Calculated properties

Crystal, Space group, System, Theory, Remark, Result
"hydroxylated (101) surface of α-cristobalite SiO2, 4.9 OH nm⁻², all single silanols", -, "reaction O-GaEt2* + H2O → O-GaEt(OH)* + C2H6 (co-reactant's ligand exchange; following O-H* + GaEt3 → O-GaEt2* + C2H6; the grafted Ga is bonded to one O and one OH of the surface), 1.63 nm² supercell", HSE06-D3(BJ)//r²SCAN+rVV10, r2SCAN+rVV10 missed its lab check on barriers, "ΔE‡ (from the adsorbed state) 1.24 eV; ETS relative to separated reactants 0.34 eV; Ea,rev (from adsorbed products) 1.22 eV"
gas-phase dissociative ionization e⁻ + ReO3(OMe) → ReO3⁺ + OCH3 + 2 e⁻, -, -, ωB97M-V//ωB97X-D3(BJ), not checked against measurements, minimum energy thermochemically required for the reaction at 0 K 14.82 eV
"Si(111), with one OH on each top Si atom", -, "recoil ejection of Si(OH) from the surface, Si(OH) recoiling as a unit along the outward normal, bound to the surface by 3 Si–Si bonds, its Si initially 2.15 Å below the uppermost atom, 1.15 nm² supercell at 0 K", r²SCAN molecular dynamics, "this method missed its lab check on differences between elements' cohesive energies; may be off, as the trajectory didn't conserve energy well; the threshold for a recoil of one of its atoms alone could be quite different", minimum recoil energy for ejection 7.53 eV; ratio of the recoil energy threshold to the removal energy with atoms held fixed 1.23
the product complex of the gas-phase ligand exchange IrCl(CO)3 + Al(CH3)3 → Ir(CH3)(CO)3 + Al(CH3)2Cl, -, singlet, ωB97X-D3(BJ), -, molar entropy at 298 K and 1 bar referenced to the isolated reactants -180.1 J/(mol K); Ir–Al distance for the extra bond between the two reactants 2.60 Å; Mayer bond order (MBO) of the additional Ir–Al bond linking the reactants 0.52; Hirshfeld fragment charge (first reactant) 0.17 e
"HfO2 in the centrosymmetric, antipolar orthorhombic Pbca structure", -, "polar-phase (001) in-plane lattice, ε∥ = 0%, this phase in its lowest-energy epitaxial orientation", r²SCAN+rVV10, -, effective coordination number of Hf 6.9; average bond length of Hf 2.133 Å; effective coordination number of O 3.5; average bond length of O 2.131 Å
isolated neutral Kr–Sr diatomic system, -, energetically most favorable electronic state identified, scalar-relativistic r²SCAN, -, E_HOMO at R = 1.3 Å -2.61 eV; E_HOMO at R = 1.4 Å -3.59 eV; E_HOMO at R = 1.5 Å -3.35 eV; E_HOMO at R = 1.6 Å -3.19 eV; E_HOMO at R = 1.8 Å -3.06 eV; E_HOMO at R = 2 Å -3.05 eV
wet-etch step in which aqueous HF2⁻ cleaves the Ge-H bond of the Ge cluster model GeH(GeH3)2-H, -, "direct mechanism with no adduct intermediate, 4 additional explicit waters, etchant concentration 1 mol/L", ωB97M-V/C-PCM//B3LYP-D4, this method missed its lab check; the change with temperature is unreliable; ωB97M-V's barriers for Ge and SiGe are far above those from measured etch rates, "log₁₀(k_TST/s⁻¹) per bond (80 °C, [etchant] = 1 M) -9.6"
the gas-phase abstraction GeCl4 + SiH3 → GeCl3 + SiH3Cl, -, -, transition-state theory with Eckart tunneling on PW6B95-D3(BJ)//ωB97X-D3(BJ), -, log10 of the high-pressure-limit rate constant (cm³ molecule⁻¹ s⁻¹) at 100 °C -13.6; log10 of the high-pressure-limit rate constant (cm³ molecule⁻¹ s⁻¹) at 200 °C -13.3; log10 of the high-pressure-limit rate constant (cm³ molecule⁻¹ s⁻¹) at 300 °C -13.0; log10 of the high-pressure-limit rate constant (cm³ molecule⁻¹ s⁻¹) at 400 °C -12.9
"hydroxylated monoclinic ZrO2(-111), with 4.5 bridging OH per nm²", -, "surface Zr atom (bonded to 6 O, and to O of the adsorbate; 1.2 Å below the adsorbate-free surface's top heavy atom) beside reacted EtCOOH (split into C3H5O2 (on Zr) and H (on O)), coverage 0.75 per nm²", r²SCAN ΔSCF on r²SCAN+rVV10 geometries, "its lab check passed, but had no case like this; its calibration, in a metal, may not carry over; other products may be lower; less sure for a transition metal in a compound", BE(Zr 3d5/2) relative to E_vac of the surface prior to adsorption (single-line experimental calibration) 186.42 eV
gas-phase reaction SiH3Me + HF → SiH2MeF + H2, -, -, transition-state theory on ωB97M-V//PBE0-D3(BJ), not checked against measurements; the barrier from the reactants' complex may be much higher, common logarithm of the pseudo-unimolecular rate constant in s⁻¹ at 200 °C with the co-reactant at 100 Pa -9.6; common logarithm of the pseudo-unimolecular rate constant in s⁻¹ at 300 °C with the co-reactant at 100 Pa -7.3; common logarithm of the pseudo-unimolecular rate constant in s⁻¹ at 400 °C with the co-reactant at 100 Pa -5.6
GaN(0001) with 75% of the surface Ga atoms terminated by OH and 25% by H2O, -, "etch step *Ga + *OH + HCl(g) → *Ga-Cl + H2O(g) (HCl turning OH into H2O), 1.05 nm² supercell", HSE06-D3(BJ)//r²SCAN+rVV10, "not checked against measurements; a better way to the gas may need less; a higher saddle may lie on the way; other bonds change too; the polar slab has an unscreened field; the saddle covers only a later part of the step; the saddle may be that of another motion; the surface is metastable, as it has a lower form", "effective activation energy Ea,eff (largest uphill climb from any state to a later one, desorption included) 0.39 eV"
gas-phase dissociation SnH3(OSiMe3)⁺ → SnH3 + OSiMe3⁺ (rearranged), -, -, ωB97M-V//ωB97X-D3(BJ), not checked against measurements, 0 K dissociation energy 1.11 eV
clean Mo(110), -, "W atom (bonded to 6 C, and to Mo of the surface) of intact adsorbed W(CO)6, at a coverage of 0.89/nm²", r²SCAN ΔSCF on r²SCAN+rVV10 geometries, "its lab check passed, but had no case like this; partly dissociated, with a bond stretched by over 18%; its calibration, in a metal, may not carry over; less sure for a transition metal in a compound", "binding energy of the W 4f7/2 photoemission line (zero at the Fermi level, calibrated using one measured line) 31.45 eV"
pristine C54 TiSi2(001), -, "C atom (bonded to 2 H and 2 C; one of 2 alike) of intact adsorbed BuSH, at a coverage of 0.64/nm²", RPBE ΔSCF on r²SCAN+rVV10 geometries, "its lab check passed, but had no case like this; the thin slab distorts; the surface is metastable, as it has a lower form; the hole is probably overscreened in this small cell", "binding energy of the C 1s photoemission line (zero at the Fermi level, calibrated using one measured line) 285.75 eV"
zinc-blende SiGe, F-43m, "P on Ge's site next to a vacancy of Si, an ordered alloy, charge 0, spin 1/2, about Cs symmetry, nucleus: Si with 4 Ge at 2.39 to 2.43 Å, 5.91 Å from the atom with the most spin, mean of 2 alike", HSE06, -, N↑ − N↓ in the atom's Voronoi cell 0.030 electrons; local s-channel spin population (PAW-sphere projection) 0.002 electrons; l = 1 component of the spin population in the atom's PAW sphere 0.012 electrons
low-density non-crystalline InGaZnO4 (mass density 5.24 g/cm³), -, "In atom (bonded to 6 O; 2.94 Å from the defect) at an O vacancy holding one H (charge -1; as H on metal; the missing O was bonded to 2 Ga and 1 Zn; nearest metals Zn at 1.5 Å, Ga at 1.7 Å, Ga at 2.1 Å, In at 3.3 Å and In at 3.8 Å)", r²SCAN, "such values missed their lab check, which had only other elements; a learned potential made the glass; metals trap two of the electrons, and in HSE06 such forms are almost never as stable as charge +1", ¹¹⁵In NMR quadrupolar coupling parameter C_Q -257 MHz; ηQ 0.70
nickel, Fm-3m, "carbon hopping between interstitial positions, ferromagnetic host, exposed to CH4 and H2 at 1 bar each, treated as a dilute solid solution with no compound precipitation", r²SCAN + harmonic transition-state theory on rescaled RPBE geometries and vibrations, the same calculation in RPBE missed its lab check on diffusivities; this functional tends to overestimate metals' moments, base-10 logarithm of the permeability in atoms per meter per second at 100 °C -22.2; base-10 logarithm of the permeability in atoms per meter per second at 400 °C 0.4; base-10 logarithm of the permeability in atoms per meter per second at 800 °C 11.2
"SiBCN glass (H atomic fraction 8%, model stoichiometry Si28B24N54C8H10)", -, "one Ar atom, at one cell's bottleneck, in a ring of 3 Si, 4 B, 1 C and 6 N atoms, centred 1.37 Å from the nearest atom of the undisturbed glass, closest contact Ar to H 2.17 Å, at the transition state", r²SCAN+rVV10, the glass is a bond-switching model, highest harmonic frequency of the guest (host atoms fixed) 310 cm^-1; harmonic vibrational frequency of the guest's 2nd highest mode with the glass atoms frozen 210 cm^-1
the fcc Rh(111) / FeB-type TiSi(010) junction, -, "listed from the bottom up, matched at 15:3 surface cells, strained by up to 1.9%, each crystal's close-packed rows turned from the last one's by 8°", RPBE, the same calculation in r2SCAN missed its lab check; an idealized interface; a lower structure may exist, "Rh/TiSi work of adhesion, Rh lower and TiSi upper 3.79 J m-2"
reaction ScF(g) + e⁻ → Sc⁺(g) + F⁻(g) + e⁻, -, -, PBE0-D3(BJ)//ωB97X-D3(BJ), not checked against measurements, minimum energy thermochemically required for the reaction at 0 K 9.27 eV
reaction Al(CH3)3* → Al(CH3)2* + CH3* on Al/Ni-terminated NiAl(110) precovered with 8.5 CO per nm², -, supercell area of 0.94 nm², r²SCAN+rVV10//rev-vdW-DF2, "the same calculation in rev-vdW-DF2 missed its lab check on clean surfaces' barriers; the barrier may be far too high, as the top wasn't joined to the reactant; no saddle, as the path falls straight to the products", "highest energy on the proposed pathway, referenced to products adsorbed on separate slabs 0.41 eV"
gas-phase reaction MoO2(iPr-amd)2 + H2 → MoO2H(iPr-amd) + HiPr-amd, -, "iPr-amd: N,N'-diisopropylacetamidinato", transition-state theory on PBE0-D3(BJ), not checked against measurements, common logarithm of the pseudo-unimolecular rate constant in s⁻¹ at 200 °C with the co-reactant at 100 Pa -10.8; common logarithm of the pseudo-unimolecular rate constant in s⁻¹ at 300 °C with the co-reactant at 100 Pa -8.3; common logarithm of the pseudo-unimolecular rate constant in s⁻¹ at 400 °C with the co-reactant at 100 Pa -6.6
TaSi2, P6222, "F trapped at a vacancy of Ta, F next to 2 Si", r²SCAN, -, QTAIM atomic charge q(F) -0.94 e; F Bader volume 10.1 Å³
Si-N bond breaking by OH⁻(aq) in SiCN modeled as a Si(NH2)3-NHCH3 cluster, -, "associative pathway, 3 additional explicit waters, etchant concentration 1 mol/L", ωB97M-V/SMD//B3LYP-D4, this method missed its lab check; ωB97M-V's Si-N barriers are far below those from measured etch rates, electronic part (gas phase) of the Gibbs activation barrier at 25 °C -28.6 kJ mol⁻¹; contribution of implicit solvation to the free energy of activation at 25 °C 30.2 kJ mol⁻¹; ΔZPE term of the free-energy barrier ΔG‡ at 25 °C 14.8 kJ mol⁻¹; thermal enthalpy contribution to the Gibbs free energy of activation at 25 °C -5.2 kJ mol⁻¹; entropic contribution (−TΔS‡) to the Gibbs free energy of activation at 25 °C 64.0 kJ mol⁻¹